## hydroxylated wurtzite ZnO(0001) (5.6 bridging OH/nm²), surface Zn atom (bonded to 3 O, and to Cl of the adsorbate; 1.3 Å below the adsorbate-free surface's top heavy atom) beside the adsorbed product of the step O-SnCl3* + H2O → O-SnCl2(OH)* + HCl (earlier: SnCl4 binds at O-H and loses Cl as HCl), coverage 0.92 per nm²
r2SCAN ΔSCF on r2SCAN+rVV10 geometries results
remark: its lab check passed, but had no case like this; the slab has an unscreened polarization field; the slab's own field lowers the top's lines by roughly 0.2 eV against the substrate's; its calibration, in a metal, may not carry over; the product may have lower forms
core-level Zn 2p3/2 binding energy (from the vacuum level of the adsorbate-free surface, calibrated to one measured line): 1024.23 eV